Computed values

Task: estimate the r²SCAN result for RbNa2H3 [Immm].
Answer: abs(C_Q) for Na 0.830 MHz and frequency of the uppermost Na NQR line 0.415 MHz

Task: estimate the r²SCAN result for NbPt2 [Immm].
Answer: second-order elastic constant C44 162 GPa, second-order elastic constant C55 76.6 GPa and second-order elastic constant C66 148 GPa

Task: estimate the HSE06 result for BaAmO3 [Imma].
Answer: calculated band gap 1.89 eV

Task: estimate the r²SCAN+U result for NiGa2O4 [R3m].
Answer: hole effective mass in the ab plane 4.7 m₀ and effective mass of holes in the c direction 19 m₀

Task: estimate the r²SCAN+rVV10 result for ordered Y3RhTe1.5S0.5 [C2/m].
Answer: occupation n_5p per Te atom 4.6, centre of gravity of the occupied Te 5p states with respect to the Fermi energy -3.64 eV, occupation n_3p per S atom 4.7 and centre of gravity of the occupied S 3p states with respect to the Fermi energy -4.86 eV

Q: What does r²SCAN give for YCoGe2 [Immm]?
A: The small-sphere absorption in water over the 400–700 nm range is 12 μm²/μm³ and the small-sphere absorption in water over the 700–1350 nm range is 6.3 μm²/μm³.

Q: What does r²SCAN+rVV10 shifted to the HSE06 gap give for Cs2PbHg2Te4 [C2/m]?
A: The index of refraction at 589 nm for light polarized 4° from the c-axis is 3.22, the refractive index at 589 nm nearly normal to the bc plane is 3.60 and the n_b(589 nm) is 3.79.

Q: What does r²SCAN give for Zr4CoRu3 [P4/mmm]?
A: The Zr–Co nearest-neighbor distance is 2.80 angstrom and the Zr–Ru nearest-neighbor distance is 2.81 angstrom.